Calculated properties

We ran DD-r2SCAN + one-dimensional multiphonon theory with HSE06 coupling on Zn on Al's site next to interstitial H in α-Al2O3 [R-3c] (net spin 1 μB at charge -1 and 0 μB at charge -2) (remark: one charge is never the lowest (negative U); the pair isn't bound at some charges; such values missed their lab check badly, and real capture can be far faster) and found that its direct multiphonon electron capture cross-section at 300 K, charge state -1 is 1.6e-18 cm².
When the removal of one surface atom as GeBr4(g) on H-passivated Ge(111) (one H per top Ge atom) in which 4.8 H/nm² have been swapped for Br (in-plane supercell area: 1.25 nm2) is calculated with HSE06//r2SCAN+rVV10 (remark: not checked against measurements; an upper bound), the energy cost of removal at the easiest site found, with any ligands abstracted from the surface is 4.94 eV.
When SiMe3(NHSiMe3) adsorbed on bare GaAs(110) (associative (non-dissociative) adsorption at 0.74 nm⁻²) is calculated with r2SCAN+rVV10, the net QTAIM charge of the adsorbate is 0.05 e and the vacuum level shift ΔE$_{vac}$ due to adsorption is -1.00 eV.
When randomly placed Rh atoms on Ir sites in Ir [Fm-3m] (5.8 per 100 lattice sites) is calculated with DFT (PBEsol), the minimum Rh–Rh nearest-neighbor distance is 2.71 Å, the shortest Rh–Ir distance is 2.70 Å and the minimum Ir–Ir nearest-neighbor distance is 2.69 Å.
When N on O's site near the interface of amorphous Al2O3 on amorphous InGaZn4O7 (1.0 Å into the amorphous InGaZn4O7 from interface 1, at a site bonded to 1 Al + 2 Ga + 1 Zn) is calculated with hybrid DFT (HSE06) (remark: one site in one model; a metastable level; the glass itself may hold the carrier; includes a wider rearrangement of the stack; this method missed its lab check; includes rebonding), the vertical charge transition level above the VBM of amorphous InGaZn$_4$O$_7$ (charge +3 → +2) is 2.47 eV, the relaxation energy after the vertical transition from charge +3 to +2 is 1.53 eV, the vertical charge transition level above the VBM of amorphous InGaZn$_4$O$_7$ (charge +2 → +3) is -0.39 eV, the relaxation energy after the vertical transition from charge +2 to +3 is 1.34 eV and the total mass-weighted displacement, +3/+2 is 5.0 amu^½ Å.
We ran r2SCAN + one-dimensional multiphonon theory with HSE06 coupling on interstitial C in monoclinic ZrO2 [P21/c] (net spin 1 μB at charge -1 and 0 μB at charge -2, in a metastable form at charge -1) (remark: one charge is never the lowest (negative U); the host also self-traps holes; from an extrapolated curve; other routes probably dominate; such values missed their lab check badly, and real capture can be far faster) and found that its direct NMP hole capture cross section, 300 K, charge state -2 is 1.2e-19 cm².
When bulk InSb (F-43m) in which 6.25% of the antimony sites are occupied by sulfur (impurity density 9.0×10²⁰ cm⁻³) (without spin-orbit coupling, r2SCAN+rVV10 cell size and shape kept as before doping, periodically spaced neutral dopants) is calculated with LAK on r2SCAN geometries (remark: the same calculation in HSE06 missed its lab check; the Fermi level is uncertain; the sampled k-points may miss some valleys), the Fermi level position above the VBM is 1.200 eV and the increase in the optical absorption threshold energy is 0.925 eV.
We ran HSE06 on r2SCAN geometries on an O atom (bonded to 1 Ga and 2 Zn; to 1 In, 1 Ga and 1 Zn without the defect; 2.77 Å from the defect) at an O vacancy holding one H (charge -1; as H on metal; the missing O was bonded to 1 Ga and 2 Zn; nearest metals Ga at 1.8 Å, Zn at 1.9 Å, Zn at 2.5 Å, Ga at 2.9 Å and Zn at 3.4 Å) in amorphous indium gallium zinc oxide with an atomic ratio of In:Ga:Zn = 1:3:6 (remark: such values missed their lab check; a learned potential made the glass; it may ionize in a larger cell; metals trap two of the electrons, and in HSE06 such forms are almost never as stable as charge +1) and found that its nuclear quadrupole coupling constant C_Q of ¹⁷O is 5.54 MHz.
When strontium at the gallium position (Sr$_{\mathrm{Ga}}$) in beta-Ga$_2$O$_3$ (charge +2, spin 3/2, on the Ga site with 6 O at a mean 2.00 Å, about Cs symmetry, nucleus: O with 3 Ga at 1.87 to 2.09 Å, 2.33 Å from the atom with the most spin, mean of 2 alike) is calculated with hybrid DFT (HSE06) (remark: a lower, rearranged state exists; a state with opposed spins is lower; the ground state is unsure), the ¹⁷O hyperfine coupling (A$_{xx}$ + A$_{yy}$ + A$_{zz}$)/3 is -25.6 MHz, the ¹⁷O anisotropic hfi parameter (A∥ − a)/2 is -20.4 MHz, the eQV_zz/h at the ¹⁷O nucleus is -3.88 MHz, the η$_Q$ is 0.89, the local spin population from Voronoi analysis is 0.375 electrons and the spin-up minus spin-down s occupation in the atom's PAW sphere is 0.012 electrons.
When O diffusion along the Σ13 (320)[001] symmetric tilt grain boundary in fcc Cu is calculated with DFT (PBEsol) (remark: the same calculation in r2SCAN missed its lab check), the segregation energy referenced to the solute's lowest-energy site in bulk Cu (negative values favor segregation) is -1.16 eV.
We ran DFT (r2SCAN) on bismuth at the lanthanum position (Bi$_{\mathrm{La}}$) in A-type La$_2$O$_3$ (defect charge of -2) (remark: metastable, as the same atoms form a lower defect) and found that its average net Bader charge of 2 lanthanum atoms at a distance of 3.8 Å from the defect centre is 2.08 e, its average net Bader charge of 2 oxygen atoms at a distance of 3.9 Å from the defect centre is -1.37 e, its average net Bader charge of 2 lanthanum atoms at a distance of 4.1 Å from the defect centre is 2.07 e, its net Bader charge of one lanthanum atom located 4.2 Å from the centre of the defect is 2.06 e and its average net Bader charge of 2 lanthanum atoms at a distance of 4.6 Å from the defect centre is 2.07 e.
We ran DFT (r2SCAN) on a Si dangling bond (backed by two Si and one Ge) with added F near the interface of nitrided SiO2 on Si0.75Ge0.25(110) strained to Si (in the Si$_{0.75}$Ge$_{0.25}$, 0.7 Å away from interface 1) (remark: one site in one model; the site was built around H, so may be tight; a lower structure may be missing; not checked against measurements) and found that its E$_B$ for F relative to F_i 9.4 Å into Si$_{0.75}$Ge$_{0.25}$ (E$_F$ at Si$_{0.75}$Ge$_{0.25}$ VBM, E$_B$ > 0 bound) is 2.87 eV, its dissociation energy to interstitial F 9.4 Å inside the Si$_{0.75}$Ge$_{0.25}$, Fermi level at the middle of the Si$_{0.75}$Ge$_{0.25}$ band gap is 3.14 eV and its fluorine binding energy (> 0 if bound) relative to the interstitial 9.4 Å within Si$_{0.75}$Ge$_{0.25}$, E$_F$ at the CBM of Si$_{0.75}$Ge$_{0.25}$ is 2.78 eV.